Relaxed structures from a DFT study of interstitial H at the C core of the 30° Shockley partial in SiC (F-43m)

They can include metastable forms and reference structures, such as a clean host or a free molecule. Learned potentials proposed many of the starting structures, and made any amorphous part.

The defect in the dipole's cell (C288HSi288, charge -1), relaxed in r2SCAN:
577
Lattice="16.4965 -15.1155 0.7512 15.6266 15.1155 -0.6638 0 0 12.3218" pbc="T T T"
C 9.609 7.229 -0.274
Si 20.342 5.352 -0.168
C 20.323 7.231 -0.173
Si 11.405 7.853 -0.19
Si 22.093 7.875 -0.23
C 11.423 9.748 -0.168
C 16.855 2.198 -0.056
Si 13.268 2.822 -0.092
Si 18.618 2.833 -0.081
C 13.224 4.711 -0.143
C 18.574 4.716 -0.125
Si 15.004 5.338 -0.122
C 14.989 7.225 -0.133
Si 16.77 7.854 -0.128
C 16.776 9.74 -0.103
Si 13.22 10.371 -0.107
Si 18.557 10.37 -0.124
C 18.586 12.256 -0.07
Si 11.615 0.3 0.037
C 13.267 12.262 -0.036
Si 15.068 12.898 -0.016
C 9.89 -0.34 0.101
Si 9.951 -2.22 0.218
Si 20.633 -2.188 0.178
C 22.52 -5.334 0.317
C 8.219 -2.905 0.343
C 24.321 -2.761 0.333
Si 8.234 -4.754 0.357
Si 24.314 -4.683 0.387
C 6.459 -5.376 0.452
Si 4.742 -2.221 0.546
Si 26.148 -2.174 0.653
H 7.203 -0.432 0.695
C 4.821 -0.328 0.663
Si 3.099 0.309 0.736
C 31.675 -0.322 0.85
Si 29.926 0.317 0.899
C 3.244 2.207 0.913
C 26.301 -0.286 0.955
Si 5.067 2.808 0.973
Si 26.523 2.895 1.136
C 5.101 4.71 1.057
C 26.545 4.766 1.167
Si 6.906 5.312 1.186
Si 8.708 7.87 1.24
C 8.778 2.144 1.328
C 24.751 2.349 1.256
C 10.524 4.701 1.329
Si 22.995 5.394 1.285
C 22.983 7.261 1.293
Si 10.559 2.805 1.384
Si 21.272 2.848 1.4
C 15.904 4.711 1.426
C 21.237 4.731 1.364
Si 12.312 5.332 1.38
Si 17.678 5.341 1.416
C 12.305 7.225 1.364
C 17.658 7.224 1.407
Si 14.093 7.852 1.405
Si 19.433 7.854 1.379
C 14.107 9.742 1.432
C 19.43 9.732 1.402
Si 15.895 10.371 1.448
C 23.087 -0.309 1.49
Si 19.601 0.321 1.549
C 14.181 2.195 1.471
C 19.517 2.206 1.464
Si 15.951 2.825 1.472
C 15.937 12.261 1.51
Si 17.729 12.898 1.496
C 12.517 -0.323 1.607
C 17.847 -0.317 1.581
Si 8.999 0.274 1.644
Si 14.272 0.309 1.574
Si 24.726 0.53 1.591
C 14.399 -12.902 1.693
Si 16.184 -12.273 1.673
C 16.231 -10.381 1.732
Si 18.019 -9.756 1.744
C 14.448 -5.347 1.749
Si 16.22 -4.719 1.736
C 16.175 -2.834 1.685
Si 12.599 -2.207 1.697
Si 17.943 -2.203 1.682
Si 12.691 -9.735 1.778
C 12.692 -7.856 1.794
C 18.032 -7.864 1.765
Si 14.465 -7.23 1.763
Si 19.821 -7.24 1.8
C 19.812 -5.347 1.78
Si 10.882 -4.724 1.806
Si 21.598 -4.713 1.828
C 10.844 -2.845 1.766
C 21.557 -2.823 1.763
Si 23.334 -2.159 1.784
C 7.354 -0.481 1.794
C 23.416 -7.887 1.918
Si 9.133 -7.233 1.887
C 9.117 -5.361 1.894
Si 7.354 -2.306 1.927
C 25.22 -5.331 1.964
Si 5.575 -4.758 2.015
Si 27.025 -4.727 2.111
C 5.584 -2.894 2.059
C 27.064 -2.834 2.188
Si 5.757 0.288 2.249
Si 28.883 -2.216 2.263
C 2.203 -0.323 2.273
Si 0.451 0.314 2.323
C 29.026 -0.322 2.417
Si 27.295 0.323 2.504
C 5.966 2.173 2.53
C 27.377 2.224 2.645
Si 25.661 5.389 2.727
Si 7.805 2.743 2.786
Si 23.89 2.95 2.824
C 7.81 4.665 2.769
C 23.877 4.802 2.813
Si 9.604 5.317 2.841
C 9.607 7.228 2.808
C 22.164 2.226 2.94
C 13.221 4.707 2.938
Si 20.343 5.351 2.912
C 14.987 7.224 2.948
C 20.324 7.23 2.908
Si 11.403 7.853 2.891
Si 22.096 7.869 2.853
C 11.42 9.751 2.913
Si 22.224 0.333 3.04
C 11.488 2.182 2.967
C 16.858 2.198 3.023
Si 13.266 2.819 2.99
Si 18.62 2.833 2.999
C 18.575 4.716 2.955
Si 15.002 5.336 2.959
Si 16.769 7.853 2.953
C 16.776 9.74 2.978
Si 13.216 10.372 2.975
Si 18.557 10.368 2.96
C 13.259 12.264 3.047
C 18.591 12.257 3.016
C 15.192 -0.32 3.122
C 20.488 -0.309 3.117
Si 11.609 0.297 3.143
Si 16.945 0.312 3.106
Si 15.059 12.898 3.065
C 17.059 -12.904 3.201
Si 18.859 -12.279 3.213
C 13.511 -2.84 3.237
C 18.856 -2.832 3.247
Si 15.27 -2.205 3.211
C 9.853 -0.347 3.241
Si 13.528 -12.266 3.252
C 13.567 -10.376 3.302
C 18.906 -10.385 3.283
Si 20.704 -9.767 3.338
Si 15.347 -9.749 3.28
C 15.356 -7.861 3.3
Si 11.802 -7.232 3.344
Si 17.137 -7.235 3.301
C 11.785 -5.356 3.332
C 17.122 -5.347 3.285
Si 13.551 -4.721 3.288
Si 18.902 -4.72 3.303
Si 9.956 -2.226 3.319
Si 20.629 -2.194 3.263
C 10.031 -7.862 3.401
C 20.722 -7.867 3.355
Si 22.517 -7.242 3.43
C 22.522 -5.33 3.397
C 24.33 -2.75 3.409
C 6.459 -5.377 3.538
Si 8.229 -4.749 3.463
Si 24.317 -4.679 3.466
C 8.205 -2.865 3.483
Si 4.753 -2.237 3.642
Si 26.177 -2.186 3.73
C 4.875 -0.342 3.78
Si 3.116 0.306 3.835
C 31.656 -0.321 3.929
C 26.415 -0.318 4.046
Si 29.907 0.317 3.986
Si 24.772 0.528 3.955
C 3.247 2.204 3.998
Si 5.063 2.817 4.064
C 5.099 4.714 4.139
Si 26.536 2.902 4.219
C 26.551 4.769 4.246
C 24.78 2.342 4.341
Si 6.904 5.316 4.269
Si 8.707 7.871 4.32
C 8.749 2.121 4.415
C 10.517 4.69 4.41
C 21.235 4.729 4.444
Si 22.993 5.392 4.373
C 12.301 7.221 4.444
C 22.984 7.255 4.375
C 14.188 2.195 4.549
C 19.514 2.206 4.544
Si 10.551 2.789 4.469
Si 21.268 2.848 4.483
C 15.906 4.711 4.506
Si 12.309 5.327 4.461
Si 17.679 5.34 4.496
C 17.658 7.223 4.488
Si 14.091 7.849 4.485
Si 19.433 7.851 4.461
C 14.104 9.739 4.511
C 19.428 9.728 4.485
Si 15.891 10.369 4.528
C 23.196 -0.273 4.595
Si 14.296 0.308 4.646
Si 19.59 0.321 4.638
Si 15.955 2.826 4.551
C 15.929 12.259 4.587
Si 17.716 12.897 4.576
C 12.556 -0.33 4.671
C 17.841 -0.318 4.664
C 14.392 -12.902 4.774
Si 16.18 -12.271 4.753
C 16.228 -10.38 4.812
Si 18.017 -9.753 4.824
C 18.032 -7.861 4.845
Si 14.466 -7.23 4.844
C 14.448 -5.347 4.83
Si 16.22 -4.719 4.817
C 10.871 -2.866 4.835
C 16.175 -2.834 4.766
C 21.574 -2.809 4.843
Si 12.619 -2.215 4.771
Si 17.941 -2.203 4.763
Si 8.935 0.251 4.816
Si 12.694 -9.734 4.858
C 12.693 -7.856 4.874
Si 19.821 -7.237 4.882
C 19.815 -5.342 4.861
Si 10.895 -4.743 4.88
Si 21.604 -4.705 4.909
Si 23.363 -2.141 4.872
C 23.415 -7.886 4.998
Si 9.141 -7.257 4.958
C 9.136 -5.4 4.957
C 25.217 -5.33 5.044
Si 5.575 -4.767 5.104
Si 7.343 -2.307 5.106
Si 27.023 -4.728 5.197
C 5.576 -2.902 5.157
C 27.058 -2.835 5.281
C 2.178 -0.323 5.34
Si 28.874 -2.21 5.35
Si 0.436 0.315 5.393
Si 5.708 0.285 5.399
C 28.999 -0.315 5.516
Si 27.246 0.337 5.602
C 5.951 2.176 5.614
C 7.34 -0.497 5.673
C 27.374 2.23 5.731
C 7.806 4.669 5.848
Si 25.659 5.381 5.809
Si 7.796 2.75 5.874
Si 23.895 2.906 5.893
C 23.881 4.776 5.889
Si 9.603 5.317 5.922
C 9.607 7.228 5.887
Si 22.094 7.861 5.933
C 11.503 2.183 6.042
C 22.16 2.225 6.015
C 13.224 4.71 6.017
C 18.574 4.715 6.036
Si 15.004 5.337 6.038
Si 20.342 5.348 5.994
C 14.987 7.224 6.028
C 20.323 7.226 5.989
Si 11.403 7.851 5.972
Si 16.768 7.852 6.033
C 11.421 9.747 5.992
Si 18.55 10.365 6.041
Si 22.257 0.344 6.103
C 16.859 2.198 6.105
Si 13.274 2.823 6.067
Si 18.62 2.832 6.08
C 16.771 9.737 6.058
Si 13.217 10.369 6.054
C 18.566 12.249 6.095
C 13.261 12.26 6.124
Si 15.058 12.898 6.144
C 15.192 -0.32 6.208
C 20.503 -0.304 6.181
Si 11.675 0.295 6.196
Si 16.944 0.312 6.19
C 17.054 -12.903 6.28
Si 13.525 -12.265 6.336
Si 18.854 -12.276 6.296
C 13.514 -2.84 6.321
C 18.858 -2.83 6.326
Si 15.273 -2.205 6.294
Si 20.632 -2.188 6.339
C 9.982 -0.369 6.264
C 13.566 -10.375 6.384
C 18.903 -10.382 6.363
Si 20.702 -9.768 6.422
Si 15.346 -9.748 6.361
C 15.355 -7.86 6.381
C 20.72 -7.868 6.437
Si 11.801 -7.236 6.427
Si 17.136 -7.234 6.382
C 11.787 -5.36 6.416
C 17.122 -5.346 6.366
Si 13.552 -4.723 6.371
Si 18.903 -4.718 6.383
Si 9.994 -2.258 6.384
C 10.03 -7.868 6.485
Si 22.515 -7.243 6.511
C 22.519 -5.333 6.478
Si 8.26 -4.822 6.524
Si 24.314 -4.682 6.548
C 8.28 -3.003 6.518
C 24.32 -2.76 6.494
C 6.466 -5.392 6.615
Si 4.709 -2.228 6.72
Si 26.148 -2.174 6.813
C 4.734 -0.337 6.85
Si 3.043 0.315 6.92
C 31.658 -0.322 7.005
C 26.301 -0.285 7.115
Si 29.915 0.318 7.057
C 3.23 2.21 7.082
Si 5.059 2.808 7.15
C 5.097 4.709 7.224
Si 26.522 2.894 7.298
C 26.545 4.764 7.331
C 7.374 -0.511 7.427
C 24.75 2.348 7.417
Si 6.903 5.315 7.352
Si 22.995 5.388 7.447
Si 8.707 7.871 7.401
C 8.788 2.14 7.475
Si 10.568 2.804 7.544
C 10.526 4.7 7.487
C 21.236 4.728 7.525
Si 12.314 5.332 7.541
C 12.304 7.225 7.525
C 22.986 7.251 7.454
Si 19.435 7.854 7.54
C 14.188 2.196 7.63
C 19.517 2.205 7.626
Si 15.955 2.827 7.632
Si 21.272 2.846 7.561
C 15.906 4.712 7.586
Si 17.679 5.342 7.576
C 17.659 7.224 7.568
Si 14.092 7.851 7.566
C 14.103 9.741 7.593
C 19.432 9.732 7.561
Si 15.89 10.369 7.609
C 17.848 -0.317 7.745
C 23.087 -0.31 7.651
Si 9.012 0.257 7.723
Si 14.293 0.31 7.735
Si 19.602 0.321 7.712
C 15.923 12.258 7.67
Si 17.708 12.897 7.659
Si 16.178 -12.27 7.835
C 16.176 -2.833 7.849
Si 17.944 -2.202 7.845
C 12.553 -0.327 7.763
Si 24.726 0.529 7.753
C 14.394 -12.901 7.854
C 16.227 -10.379 7.892
Si 18.015 -9.753 7.905
Si 12.69 -9.737 7.94
C 18.03 -7.862 7.926
Si 14.465 -7.231 7.926
C 14.448 -5.347 7.913
C 19.811 -5.346 7.942
Si 16.221 -4.719 7.899
C 10.875 -2.865 7.924
C 21.557 -2.822 7.924
Si 12.62 -2.212 7.858
Si 23.333 -2.159 7.946
C 12.692 -7.857 7.958
Si 9.143 -7.261 8.049
Si 19.819 -7.239 7.963
Si 10.895 -4.742 7.967
Si 21.597 -4.713 7.99
Si 7.373 -2.313 8.008
C 23.414 -7.886 8.079
C 9.14 -5.408 8.052
C 25.219 -5.331 8.124
Si 5.581 -4.757 8.174
C 5.592 -2.888 8.207
Si 27.024 -4.727 8.273
C 27.063 -2.834 8.349
Si 5.809 0.248 8.334
Si 28.881 -2.216 8.425
C 2.146 -0.324 8.43
Si 0.418 0.317 8.483
C 29.024 -0.322 8.579
Si 27.293 0.324 8.667
C 5.992 2.145 8.677
C 27.375 2.224 8.808
Si 7.823 2.739 8.944
C 7.814 4.665 8.924
Si 25.661 5.388 8.894
Si 23.89 2.95 8.986
C 23.877 4.801 8.977
Si 9.607 5.319 9.001
C 9.608 7.229 8.967
Si 22.096 7.87 9.011
C 11.497 2.186 9.122
C 22.164 2.225 9.102
Si 13.27 2.821 9.149
C 13.224 4.71 9.098
C 18.575 4.716 9.116
Si 15.004 5.337 9.119
Si 20.344 5.352 9.073
C 14.988 7.224 9.108
C 20.325 7.23 9.068
Si 11.403 7.854 9.052
Si 16.769 7.853 9.113
C 16.775 9.739 9.137
C 11.419 9.751 9.074
Si 13.216 10.372 9.136
Si 18.556 10.37 9.118
Si 22.224 0.333 9.202
C 16.858 2.199 9.185
Si 18.62 2.833 9.16
C 13.257 12.264 9.209
C 18.584 12.254 9.166
Si 15.056 12.898 9.228
C 9.872 -0.348 9.317
C 15.192 -0.319 9.291
C 20.487 -0.309 9.28
Si 11.615 0.298 9.27
Si 16.945 0.313 9.271
C 17.048 -12.901 9.363
Si 13.526 -12.265 9.415
Si 18.849 -12.273 9.378
C 18.901 -10.38 9.445
Si 15.346 -9.748 9.443
C 17.121 -5.346 9.448
C 13.513 -2.838 9.406
C 18.856 -2.832 9.41
Si 15.271 -2.204 9.377
Si 20.629 -2.194 9.425
C 13.566 -10.376 9.465
Si 20.702 -9.767 9.503
C 15.355 -7.86 9.463
C 20.721 -7.866 9.517
Si 11.802 -7.232 9.511
Si 17.136 -7.234 9.463
C 11.787 -5.356 9.502
Si 13.552 -4.72 9.454
Si 18.902 -4.719 9.465
Si 9.961 -2.229 9.45
C 10.032 -7.864 9.573
Si 22.516 -7.242 9.592
C 22.521 -5.33 9.559
Si 8.241 -4.762 9.59
Si 24.317 -4.679 9.627
C 8.23 -2.901 9.559
C 24.33 -2.75 9.571
C 6.463 -5.378 9.691
Si 4.743 -2.225 9.784
Si 26.177 -2.186 9.892
C 4.811 -0.338 9.86
Si 3.087 0.308 9.961
C 31.648 -0.322 10.097
Si 24.773 0.528 10.118
C 26.416 -0.318 10.209
Si 29.903 0.318 10.152
C 3.244 2.205 10.151
Si 5.074 2.798 10.215
C 5.102 4.704 10.294
Si 26.536 2.903 10.384
C 26.551 4.771 10.412
Si 6.907 5.31 10.427
C 24.78 2.343 10.503
Si 22.993 5.396 10.535
C 22.983 7.261 10.537
Si 8.708 7.87 10.481
C 8.783 2.153 10.557
Si 10.56 2.804 10.626
Si 21.268 2.85 10.645
C 10.527 4.702 10.569
C 21.235 4.732 10.606
Si 12.313 5.333 10.621
C 12.305 7.226 10.605
C 17.659 7.224 10.648
Si 14.094 7.852 10.646
Si 19.434 7.855 10.62
C 19.431 9.732 10.641
C 14.184 2.196 10.711
C 19.513 2.207 10.706
Si 15.952 2.826 10.713
C 15.906 4.711 10.667
Si 17.679 5.341 10.657
C 14.107 9.742 10.672
Si 15.895 10.371 10.688
C 15.935 12.26 10.747
Si 17.726 12.898 10.733
C 12.524 -0.324 10.833
C 17.839 -0.317 10.828
C 23.196 -0.273 10.757
Si 8.924 0.265 10.83
Si 14.276 0.31 10.809
Si 19.589 0.321 10.801
C 14.39 -12.902 10.936
Si 16.177 -12.271 10.916
C 16.173 -2.833 10.931
Si 12.602 -2.207 10.934
Si 17.94 -2.202 10.927
C 16.227 -10.38 10.974
Si 18.016 -9.752 10.986
Si 12.694 -9.732 11.022
C 12.693 -7.854 11.04
C 18.032 -7.86 11.007
Si 14.466 -7.229 11.008
Si 19.821 -7.237 11.043
C 14.447 -5.346 10.995
C 19.815 -5.342 11.022
Si 10.885 -4.726 11.044
Si 16.22 -4.718 10.98
C 10.851 -2.848 10.997
C 21.574 -2.809 11.004
Si 23.363 -2.141 11.033
C 7.325 -0.469 10.98
Si 9.135 -7.239 11.124
C 9.124 -5.373 11.122
Si 21.604 -4.706 11.07
Si 7.344 -2.253 11.116
C 23.416 -7.889 11.158
C 25.218 -5.331 11.205
Si 5.577 -4.751 11.254
C 5.581 -2.89 11.291
Si 27.023 -4.728 11.358
C 27.059 -2.834 11.443
Si 5.768 0.273 11.42
Si 28.876 -2.21 11.514
C 2.192 -0.323 11.498
Si 0.447 0.314 11.556
C 29.001 -0.316 11.682
Si 27.248 0.336 11.766
C 5.971 2.167 11.762
C 27.376 2.23 11.893
Si 7.811 2.739 12.019
C 7.812 4.666 12.008
Si 25.656 5.392 11.972
Si 23.895 2.91 12.055
C 23.881 4.781 12.051
Si 9.606 5.319 12.08
C 11.496 2.189 12.205
C 22.161 2.227 12.177
C 20.504 -0.303 12.342
Si 22.258 0.345 12.264
C 17.058 -12.904 12.44
C 15.177 -0.319 12.37
Si 16.935 0.312 12.351
Si 13.526 -12.266 12.498
Si 18.859 -12.278 12.451
C 13.567 -10.376 12.546
C 18.905 -10.384 12.523
Si 15.347 -9.749 12.524
C 15.356 -7.861 12.543
Si 17.137 -7.234 12.543
C 17.123 -5.346 12.528
Si 13.546 -4.718 12.533
Si 18.904 -4.718 12.544
C 13.501 -2.835 12.484
C 18.859 -2.83 12.487
Si 15.263 -2.204 12.456
Si 20.706 -9.772 12.578
C 20.722 -7.87 12.595
Si 11.798 -7.227 12.589
C 11.778 -5.348 12.58
C 10.025 -7.852 12.65
Si 22.517 -7.245 12.671
